DFT-HSE06 run on hexagonal V4N2PAs (11-20) (space group #187), 6.0 Å film finished: DOS within ~0.2 eV of EF = 0.407 states/eV per atom